## Ni3ZnC (Pm-3m), B substituting for C, 1 in 8
HSE12s results
DOS within ~0.4 eV of EF: 0.496 states/eV per atom

## ScHfTi2Sb2 (No. 107), Mo_Ti center, 1 out of 10
LDA results
DOS within ~0.4 eV of EF: 0.813 states/eV per atom

## Sn2Si5C4Ge3 (No. 1), V_Si⁰ center (site 2 of 5), supercell size: 28 atoms, reference: pure elements
LAK results
remark: doubtful: it includes the strain energy of another functional's geometry
E_form: -0.15 eV

## Sn2Ge2S3Se5 (No. 6), free-standing 2D crystal, 1L
rVV10 results
remark: doubtful: the gap is so narrow that the bands may be inverted
mh* (harmonic average over directions): 0.352 m0

## AlB2-type CrB2 (P6/mmm), Re substituting for Cr, 1 in 8
r²SCAN results
DOS within ~0.4 eV of EF: 0.356 states/eV per atom
spin polarization near EF: 38.62 %
M_tot per cell: 14.8 μB
maximum local spin moment: 2.106 μB

## AgBSe2 (I-42d)
MS1 results
effective mass of electrons: 0.23 m0

## (010)-oriented NiAgSe3 surface (No. 12), t_film = 5.8 Å
HSE06 results
remark: doubtful: it includes the strain energy of another functional's geometry
specific surface energy: 0.57 J/m2

## Ca3Ti5SbO12 (No. 8), dopants close together
HSE06 results
remark: doubtful: it includes the strain energy of another functional's geometry
pair interaction energy (negative = attractive): -1.313 eV